Simulation summary

Q: What does DFT (r2SCAN) give for ordered BaS$_{0.5}$Te$_{0.5}$ (Pmmn)?
A: The volume is 38.5 Å³/atom.

Task: estimate the HSE06+D3(BJ) result for AlSeI (C2/m).
Answer: calculated widest gap near the Fermi level 2.687 eV and calculated gap between filled and empty levels 2.687 eV

Task: estimate the TM result for a neutral vacancy on the Bi sublattice in Hf$_{3}$B$_{2}$Bi (P6$_{3}$/mmc) (36-atom cell, chemical potentials of the pure elements) (remark: doubtful: it includes the strain energy of another functional's geometry).
Answer: formation energy 2.55 eV

Q: What does HSE12s give for the (10-10) surface of beta-Cr$_{2}$N (P-31m) (12.3 Å thick) (remark: doubtful: the cells may be in different spin or electronic states, so their differences needn't come from the stated change)?
A: The density of states within about 0.2 eV of the Fermi level is 0.348 states/eV per atom.

Task: estimate the SevenNet-0 (machine-learned potential) result for the (11-20) surface of BaPt2In (R-3m) (6.9 Å film).
Answer: surface energy 0.68 J/m2

Q: What does DFT (r2SCAN) give for the (010) surface of AgCu$_{6}$ (Immm) (8.7 Å thick)?
A: The density of states within about 0.2 eV of the Fermi level is 0.276 states/eV per atom.

Task: estimate the v2-sregTM result for FeCo$_{2}$PtNi$_{4}$ (P4mm).
Answer: density of states within about 0.4 eV of the Fermi level 0.914 states/eV per atom, spin polarisation near the Fermi level -56.06 % and largest spin moment on one atom 2.812 μB

Task: estimate the DFT (r2SCAN) result for the (110) surface of W$_{4}$Rh$_{5}$Zn (P4/mmm) (5.8 Å thick).
Answer: density of states within about 0.2 eV of the Fermi level 0.824 states/eV per atom

Q: What does DFT (r2SCAN) give for Nb$_{2}$RhAu$_{2}$ (Immm)?
A: The volume is 16.6 Å³/atom.

Q: What does PET-OMat-S (machine-learned potential) give for IrTe$_{5}$ (C2/m)?
A: The formation energy is -0.12 eV/atom.

Task: estimate the hybrid DFT (HSE06) result for a Zr atom occupying an Y lattice site in Y$_{2}$CuSe (R-3m) (1 of 14 replaced).
Answer: density of states within about 0.4 eV of the Fermi level 0.538 states/eV per atom

Task: estimate the DFT (PBEsol) result for Au substituting for Ir (site 1 of 2) in Ru3Ir2 (P-6m2) (25% Au).
Answer: density of states within about 0.4 eV of the Fermi level 0.936 states/eV per atom

Q: What does DFT (PBEsol) give for LuScNb$_{2}$Si$_{2}$ (P4mm)?
A: The density of states within about 0.4 eV of the Fermi level is 0.777 states/eV per atom and the energy of mixing from ScNbSi and LuNbSi in the P4/nmm structure is 3.314 meV/atom.

Q: What does DFT (r2SCAN) give for Zn substituting for B (site 3 of 4) in YMoB4 (Pbam) (1 in 32)?
A: The lattice constant a is 6.092 Å, the lattice constant b is 11.74 Å, the lattice constant c is 3.620 Å, the mean distance from the doped site to its 3 nearest neighbours is 2.018 Å and the change in volume per atom is 1.923 %.

Q: What does hybrid DFT (HSE06) give for In$_{3}$Al$_{2}$As$_{4}$Sb (Imm2)?
A: The calculated smallest direct gap is 0.893 eV.

Task: estimate the DFT (r2SCAN) result for B substituting for Al in AgAlO2 (Pna21) (1 in 8) (remark: doubtful).
Answer: substitution energy 2.18 eV

Task: estimate the hybrid DFT (HSE06) result for Li$_{2}$Cd$_{2}$In$_{2}$Te$_{5}$Se (P1).
Answer: volume 32.6 Å³/atom

Task: estimate the r2SCAN+SOC result for W$_{2}$IrRh (P4/mmm).
Answer: density of states within about 0.2 eV of the Fermi level 0.432 states/eV per atom and mean Fermi velocity 7.148 10⁵ m/s

Q: What does DFT (PBEsol) give for neutral Rh on the Mg site in MgTa$_{4}$Rh$_{5}$ (P4/mmm) (calculated in a cell of 40 atoms)?
A: The density of states within about 0.4 eV of the Fermi level is 0.850 states/eV per atom.

Q: What does DFT (LDA) give for ZnCu3S4 (P-43m) (remark: doubtful)?
A: The energy of mixing from ZnS and CuS in the F-43m structure is 33.70 meV/atom.

Task: estimate the PBEsol+DMFT result for the (001) surface of ScMn$_{4}$P$_{2}$ (P4$_{2}$/mnm) (9.1 Å thick).
Answer: largest lasting moment of a d shell in the paramagnet 1.133 μB, largest instantaneous moment of a d shell 2.350 μB and mass enhancement of the quasiparticles 1.837

Task: estimate the DFT (r2SCAN) result for the (110) surface of Zr4TiZn (P4/mmm) (4.4 Å film).
Answer: mean distance to the nearest neighbour 2.785 Å, distance between the film's outermost nuclei 2.093 Å and shortest distance between two atoms 2.784 Å

Task: estimate the HISS result for HfV$_{3}$In$_{2}$C$_{2}$ (P3m1).
Answer: calculated band gap 0.00 eV

Task: estimate the HISS+SOC result for the (001) surface of KAl2NbO6 (C2/c) (5.7 Å film).
Answer: calculated band gap 6.28 eV

Task: estimate the HISS result for the (001) surface of PaCl$_{4}$ (I4$_{1}$/amd) (11.2 Å thick).
Answer: ionization potential 7.12 eV

Q: What does DFT (r2SCAN) give for Ag substituting for Zn in ZnInPS (R3m) (1 in 7)?
A: The substitution energy is 1.80 eV.

Q: What does HSE12s give for Ag2BiSbSe4 (Imma)?
A: The calculated smallest direct gap is 1.460 eV.

Task: estimate the r2SCAN+rVV10 result for a free-standing 2D crystal of ScGeTe$_{3}$ (P2$_{1}$/m) (2 layers thick).
Answer: mean distance to the nearest neighbour 2.781 Å, height between the outermost atoms 17.31 Å and mean spacing of the layers 10.32 Å

Q: What does hybrid DFT (HSE06) give for the (11-20) surface of Mg$_{2}$B (P-3m1) (7.8 Å thick)?
A: The work function is 3.79 eV.

Q: What does DFT (PBEsol) give for the (001) surface of Ta$_{2}$Mo$_{9}$ (P-1) (13.6 Å thick)?
A: The density of states within about 0.2 eV of the Fermi level is 0.749 states/eV per atom.

Q: What does hybrid DFT (HSE06) give for ScCoCuIn (F-43m)?
A: The density of states within about 0.2 eV of the Fermi level is 0.217 states/eV per atom and the spin polarisation near the Fermi level is 25.54 %.

Q: What does DFT (PBEsol) give for the (100) surface of BaCaPt (P4/nmm) (9.4 Å thick)?
A: The surface energy is 0.45 J/m2.